Relaxed structures from a DFT study of Mn at the Σ9 (221)[1-10] symmetric tilt grain boundary in bcc Mo

They can include metastable forms and reference structures, such as a clean host or a free molecule. Learned potentials proposed many of the starting structures, and made any amorphous part.

A bicrystal and its third vector (MnMo143, net moment 1.9 μB), relaxed in r2SCAN:
144
Lattice="6.6838 6.6838 -0.0048 -6.6838 6.6838 -0.0047 -0.0002 -0.0183 25.6506" pbc="T T T"
Mo -2.228 5.874 0.529
Mo 2.228 5.872 0.524
Mo -2.228 11.042 0.546
Mo -0.001 12.557 0.524
Mo -0.001 4.358 0.555
Mo 2.228 11.045 0.55
Mo -2.228 2.849 0.969
Mo 2.228 2.848 0.964
Mo -0.001 9.533 0.965
Mo -0.001 1.438 1.788
Mo -2.227 8.122 1.778
Mo 2.228 8.121 1.782
Mo -4.456 6.611 2.283
Mo 0 6.61 2.283
Mo 4.455 6.61 2.278
Mo -2.229 5.037 2.838
Mo 2.228 5.037 2.833
Mo 0 11.721 2.833
Mo -2.228 10.276 3.246
Mo -0.001 3.593 3.256
Mo 2.228 10.276 3.25
Mo -4.456 8.794 3.801
Mo 0 8.795 3.807
Mo 4.455 8.795 3.807
Mo -0.001 0.641 4.372
Mo -2.228 7.325 4.362
Mo 2.228 7.327 4.368
Mo -4.456 5.821 4.881
Mo 0 5.823 4.88
Mo 4.455 5.823 4.876
Mo -2.229 4.333 5.395
Mo 2.228 4.336 5.389
Mo 0.001 11.017 5.39
Mo -0.001 2.849 5.921
Mo -2.227 9.533 5.912
Mo 2.228 9.529 5.924
Mo 0.001 8.049 6.439
Mo 4.455 8.049 6.439
Mo -4.456 8.051 6.431
Mo -2.226 6.558 6.977
Mo 2.228 6.559 6.977
Mo -0.003 13.242 6.972
Mo -4.456 5.079 7.503
Mo 0 5.078 7.501
Mo 4.455 5.078 7.496
Mo -2.231 3.583 8.02
Mo 2.228 3.585 8.014
Mo 0.003 10.266 8.016
Mo -0.004 2.109 8.531
Mo -2.225 8.793 8.521
Mo 2.228 8.793 8.54
Mo -4.456 7.292 9.065
Mo 0.007 7.297 9.081
Mo 4.448 7.297 9.081
Mo -2.221 5.817 9.59
Mo 2.228 5.824 9.587
Mo -0.008 12.501 9.585
Mo -2.229 11.026 10.149
Mo 0 4.342 10.158
Mo 2.228 11.019 10.155
Mo 2.228 2.855 10.63
Mo 0.011 9.533 10.65
Mo -2.239 2.849 10.654
Mo 0.001 1.434 11.037
Mo -2.229 8.118 11.027
Mo 2.228 8.095 11.103
Mo -4.456 6.497 11.736
Mo 0.044 6.507 11.78
Mo 4.411 6.507 11.775
Mo -0.013 11.71 12.05
Mo -2.216 5.026 12.055
Mo 2.228 5.042 12.058
Mo -2.226 7.459 13.343
Mo -0.003 0.775 13.353
Mo -2.23 2.278 13.38
Mo 2.227 2.301 13.374
Mn 2.227 7.429 13.36
Mo 0.001 8.962 13.376
Mo 2.227 10.413 13.744
Mo -0.003 3.802 13.761
Mo -2.226 10.486 13.751
Mo -2.233 5.205 14.61
Mo 2.227 5.238 14.589
Mo 0.003 11.889 14.606
Mo -4.457 6.718 15.079
Mo 0.032 6.733 15.056
Mo 4.423 6.733 15.056
Mo -2.231 8.294 15.645
Mo 2.227 8.286 15.6
Mo 0.002 1.611 15.654
Mo -2.236 3.045 16.06
Mo 2.227 3.056 16.058
Mo 0.006 9.729 16.055
Mo -4.457 4.533 16.61
Mo -0.001 4.54 16.607
Mo 4.455 4.54 16.602
Mo -2.223 6.006 17.171
Mo 2.227 6.012 17.166
Mo -0.007 12.69 17.166
Mo -4.457 7.506 17.675
Mo 0.004 7.509 17.672
Mo 4.45 7.509 17.672
Mo -0.001 2.314 18.198
Mo -2.228 8.998 18.189
Mo 2.227 8.995 18.192
Mo -2.23 3.799 18.721
Mo 2.227 3.802 18.716
Mo 0 10.483 18.717
Mo -4.457 5.282 19.241
Mo 0 5.282 19.243
Mo 4.454 5.282 19.238
Mo -0.003 0.089 19.782
Mo -2.227 6.773 19.772
Mo 2.227 6.774 19.775
Mo -4.457 8.253 20.295
Mo -0.002 8.254 20.298
Mo 4.456 8.254 20.298
Mo 0 3.065 20.818
Mo -2.229 9.749 20.809
Mo 2.227 9.748 20.811
Mo -2.229 4.54 21.333
Mo 2.227 4.541 21.329
Mo 0 11.223 21.329
Mo -4.457 6.037 21.883
Mo 0 6.037 21.884
Mo 4.454 6.037 21.879
Mo -0.001 0.829 22.394
Mo -2.228 7.512 22.385
Mo 2.227 7.514 22.387
Mo -2.229 2.31 22.957
Mo 2.227 2.309 22.955
Mo -0.001 8.994 22.953
Mo -0.001 3.79 23.443
Mo -2.228 10.474 23.434
Mo 2.227 10.474 23.438
Mo 2.227 5.216 23.846
Mo -0.001 11.9 23.846
Mo -2.229 5.217 23.85
Mo -4.457 6.836 24.555
Mo 0 6.839 24.563
Mo 4.455 6.839 24.563
Mo 0 1.625 24.87
Mo -2.229 8.309 24.861
Mo 2.227 8.309 24.864
